With RPBE + transition-state theory with a kT/h prefactor, we obtain for a gallium dangling bond back-bonded to three nitrogen atoms near the interface of Al$_2$O$_3$ with the (0001) surface of Al$_{0.25}$Ga$_{0.75}$N (0.9 Å into the Al0.25Ga0.75N from interface 1, the Ga face, (0001), of Al0.25Ga0.75N against Al2O3, total charge 0, reaction: Ga• + HCl → Ga-Cl + H) (remark: one path at one site in one model; the released atom ends up bonded, not free; not checked against measurements) a log10 of the ZPE-corrected reverse rate constant in s⁻¹ at 125 °C of 6.9 and a log10 of the ZPE-corrected reverse rate constant in s⁻¹ at 400 °C of 9.6.
With scalar-relativistic CCSD(T), we obtain for an isolated neutral Al–Sc atom pair (lowest electronic state found, relative to the separate atoms) (remark: not checked against measurements) an E$_{int}$ at R = 1.6 Å of 6.988 eV, an E$_{int}$ at R = 1.8 Å of 3.556 eV, an E$_{int}$ at R = 2 Å of 1.557 eV, an E$_{int}$ at R = 2.2 Å of 0.293 eV and an E$_{int}$ at R = 2.4 Å of -0.523 eV.
With r2SCAN-D4//ωB97X-D3(BJ), we obtain for gaseous nPrSH (name: 1-propanethiol) an adiabatic ionisation potential (AIP) of 8.89 eV.
With rev-vdW-DF2, we obtain for the reaction (Cp)* → CHCHCHCHCH* on W(110) (remark: not checked against measurements) a ΔE$_{rxn}$ (species adsorbed separately) of -0.74 eV.
Calculations on WO$_2$I on Si-terminated tetragonal WSi$_2$(112) with detailed balance with unit sticking on RPBE//rev-vdW-DF2 (remark: the same calculation in rev-vdW-DF2 missed its lab check on binding energies) yield a base-10 logarithm of the desorption rate constant in s⁻¹ at 200 °C of -19.3, a base-10 logarithm of the desorption rate constant in s⁻¹ at 300 °C of -12.6 and a base-10 logarithm of the desorption rate constant in s⁻¹ at 400 °C of -8.0.
Calculations on an S vacancy near the interface of amorphous Al$_2$O$_3$ on single-layer MoS$_2$ (1.5 Å into the monolayer MoS2 from interface 2, at a site bonded to 3 Mo) with HSE06+D3(BJ) (remark: one site in one model; a nearby site is lower; a lower state of another sort isn't counted; a broken-symmetry spin state; this method missed its lab check) yield a thermodynamic charge transition level ε(0/-1) relative to the valence band maximum of monolayer MoS$_2$ of 1.44 eV, a transition level below conduction band of monolayer MoS2 (0/-1) of 0.68 eV, a 0/-1 CTL referenced to the VBM of amorphous Al$_2$O$_3$ of 2.58 eV, a trap level (0/-1) below E$_C$ of a-Al$_2$O$_3$ of 2.86 eV, a thermodynamic charge transition level ε(-1/-2) relative to the valence band maximum of monolayer MoS$_2$ of 2.10 eV and a transition level below conduction band of monolayer MoS2 (-1/-2) of 0.02 eV.
With rev-vdW-DF2//r2SCAN+rVV10, we obtain for the reaction Cu* + Cl* + CH3COOH(g) → Cu(CH3COO)* + HCl(g) at a top Cu atom (originally bonded to 3 Cl) on (110)-oriented CuCl surface (1.60 nm² cell) (remark: not checked against measurements; the whole slab distorted, so it may not be the real surface) a reaction energy of the ligand's uptake of 0.52 eV.
Calculations on the complex formed by a substitutional B atom and interstitial Mn in diamond cubic Si [No. 227] (charge 0, spin 2, about Cs symmetry, nucleus: Si with 4 Si at 2.35 to 2.36 Å, 4.8 Å from the atom with the most spin, mean of 2 alike) with HSE06 hybrid DFT yield an atomic spin population (Voronoi partitioning) of 0.015 electrons, a s-projected spin magnetization within the atom's PAW sphere of 0.002 electrons, a site-projected net spin of p character (PAW sphere) of 0.006 electrons and a d-projected spin magnetization within the atom's PAW sphere of 0.001 electrons.
Calculations on a single Ir adatom on the fcc Ir (100) surface (ideal cut) with RPBE (remark: not checked against measurements) yield a formation energy referenced to the bulk of 0.68 eV.
With GGA-PBEsol, we obtain for a lone Ru adatom on the Mn-alloyed Mo(110) surface, with Mn in 25% of top-layer sites (remark: the added element's arrangement is assumed) an adatom–Mo bond length (shortest) at the lowest-barrier diffusion transition state of 2.28 Å, a height h at the TS of the most favorable hop, above the top atom of the clean surface of 1.79 Å, a Bader charge in the transition state (TS) of the easiest hop of -0.50 e and an abs(μ$_{spin}$) on the adatom (Hirshfeld, easiest-hop saddle) of 0.09 μ_B.
With DD-r2SCAN, we obtain for interstitial C in 2H-AlN (in its lowest form at each charge) (remark: not checked against measurements) a defect relaxation volume in charge state +2 at E$_F$ = E$_{VBM}$ of 12.5 Å^3, an Ω$_{rel}$ for q = +2 with E$_F$ at the conduction-band minimum of 26.5 Å^3, a ∂E^f/∂ε$_{biax}$, (001) plane, tensile ε > 0, q = +2, E$_F$ = VBM of 5 meV/% and a dE_f/dε (uniaxial stress ∥ [100], tensile ε > 0, q = +2, E$_F$ = E$_{VBM}$) of 2 meV/%.
Calculations on the reaction [C4H10O3Si]H* + RuO4 → [C4H10O3Si]RuO3(OH)* at a full inhibitor layer of butyltrihydroxysilane (bound by Si(nBu)(OH)3 → SiC4H11O3* + H*; 2.8 per nm²), less one molecule per cell, on methylated amorphous SiO2 (a model of SiOCH), with 2.8 Si-CH3 and 1.4 OH per nm² (1.45 nm² cell, gas at 10 Pa) with transition-state theory on r2SCAN+rVV10 (remark: not checked against measurements; an unconfirmed saddle; one patch of a glass that a learned potential made; the product can fall back, so it assumes a further step that takes 1 s; the slab may have a lower form; with estimated vibrations) yield a lg(r$_{net}$ / s⁻¹) per site, competing pathways excluded, T = 150 °C of -17.2, a lg(r$_{net}$ / s⁻¹) per site, competing pathways excluded, T = 250 °C of -16.4 and a lg(r$_{net}$ / s⁻¹) per site, competing pathways excluded, T = 350 °C of -15.8.